Simulation summary

1. gaseous MoO(OSiF(OSiH3)2)(OH)Br2: ωB97X-D3(BJ) μ 2.76 D